Calculated properties

r²SCAN+D3(BJ) predicts that a neutral As-site vacancy (site 3 of 6) in Al6GaAs6Sb [Cm, no. 8] (42-atom cell) has a net spin magnetisation per cell of 1 μ_B and a maximum local spin moment of 0.109 μ_B.
LAK predicts that a neutral P-site vacancy in InPt4P [P4/mmm, no. 123] (24-atom cell, from the pure elements) (remark: doubtful: it includes the strain energy of another functional's geometry) has a ΔEf of 2.06 eV.
hybrid DFT (HSE06) gives Fe8Si [I4/mmm, no. 139] a net spin moment of 2.40 μ_B/atom.
PET-MAD-S 1.6 (machine-learned potential) predicts that Ga3In2AsSb4 [R3m, no. 160] has a cell volume per atom of 30.0 Å³ per atom.
PBEsol+DMFT predicts that substitutional Mn on the Ca site in tetragonal WCaO4 (12.5% Mn) has a highest long-lived on-site d-electron moment in the paramagnetic (PM) phase of 4.885 μ_B and a largest unscreened (instantaneous) d-shell local moment of 4.897 μ_B.
DFT (LDA) predicts that a (11-20)-oriented ZnCdMgSe3 surface [P3m1, no. 156] (4.2 Å film) has an E_vac − E_VBM of 6.20 eV.
hybrid DFT (HSE06) gives a (110)-oriented B2 AlOs surface (8.5 Å film) (remark: doubtful: it includes the strain energy of another functional's geometry) a surface energy σ of 2.65 J/m^2.
DFT (r2SCAN) predicts that substitutional Al on the Fe site in SnFe2Ba3O9 [P4/mmm, no. 123] (1 in 4) has a DOS near EF (about ±0.4 eV) of 0.115 states/eV per atom, a spin polarization near the Fermi level of 8.23 %, a net spin magnetisation per cell of 11 μ_B and a maximum local spin moment of 3.591 μ_B.
DFT (r2SCAN) predicts that Ni3PtPdGeSi3 [Pm, no. 6] has an average distance from Pd to its 5 nearest neighbors of 2.531 angstrom and an average distance from Pt to its 5 nearest neighbors of 2.504 angstrom.
hybrid DFT (HSE06) predicts that a neutral F-site vacancy in PbBaF6 [R-3m, no. 166] (24-atom cell) has a theoretical widest band gap in the vicinity of the Fermi level of 2.653 eV, a theoretical ε(lowest unoccupied) − ε(highest occupied) of 1.549 eV, a net spin magnetisation per cell of 1 μ_B and a maximum local spin moment of 0.189 μ_B.
DFT (PBEsol) gives a (100)-oriented IrSrGe3 surface [I4mm, no. 107] (6.7 Å film) a DOS near EF (about ±0.2 eV) of 0.566 states/eV per atom.
PET-OMAD-S (machine-learned potential) predicts that SnCu4Au4 [I4/m, no. 87] (remark: doubtful: it relaxed to a cell whose proportions differ from the given one's by over 8%) has a cell volume per atom of 15.3 Å³ per atom.
HSE06+D3(BJ) predicts that a 2D form of Sb6Se4Te5 [C2/m, no. 12] (1 layer) has an electron affinity of 4.50 eV.
PET-MAD-S 1.6 (machine-learned potential) gives AlBa2 [C2/m, no. 12] an E_form of -0.16 eV/atom.
vdW-DF2 gives a neutral Ga vacancy in Ba2GaAsO [P-1] (30-atom cell, from the pure elements) (remark: doubtful: it includes the strain energy of another functional's geometry) a ΔEf of 1.02 eV.
hybrid DFT (HSE06) predicts that substitutional Ta on the In site in D019 InTi3 (1 in 6) has an energy of substitution of 0.88 eV.
r²SCAN+rVV10 gives the (110) surface of Ca2Ni3O8 [C2/m] (5.0 Å film) an E_vac − E_VBM of 5.27 eV.
DFT (r2SCAN) gives substitutional Al on the Zn site (8-fold site) in Zn9Cu2Ca [P6/mmm, no. 191] (1 in 27) an energy of substitution of -0.22 eV.
hybrid DFT (HSE06) predicts that a neutral Rh-site vacancy (next to 8 Rh and 4 Ti) in Zn2Rh5Ti [I4/mmm, no. 139] (32-atom cell, from the pure elements) (remark: doubtful: it includes the strain energy of another functional's geometry) has a ΔEf of 3.14 eV.
MACE-MPA-0 (machine-learned potential) predicts that GaIn2Te3 [I4/mmm, no. 139] has a lowest optical-branch frequency at the BZ center (negative for an imaginary mode) of 17.49 1/cm.
DFT (PBEsol) predicts that Al6Cu2AgPt [Cm, no. 8] has a DOS near EF (about ±0.4 eV) of 0.272 states/eV per atom.
TM gives a (001)-oriented Cu2Au5 surface [C2/c, no. 15] (10.9 Å film) (remark: doubtful: it includes the strain energy of another functional's geometry) a surface energy σ of 1.48 J/m^2.
DSH predicts that substitutional Br on the I site (next to 3 Mg) in VMg2I6 [P-1, no. 2] (1 in 24) has a theoretical widest band gap in the vicinity of the Fermi level of 4.957 eV, a theoretical ε(lowest unoccupied) − ε(highest occupied) of 4.957 eV, a net spin magnetisation per cell of 12 μ_B and a maximum local spin moment of 2.731 μ_B.
DFT (PBEsol) predicts that the (11-20) surface of KLi2AsBr6 [R-3] (6.7 Å film) has a mean nearest-neighbour distance of 2.564 angstrom, a separation of the film's two opposite outermost atomic planes of 4.844 angstrom and a shortest interatomic distance of 2.413 angstrom.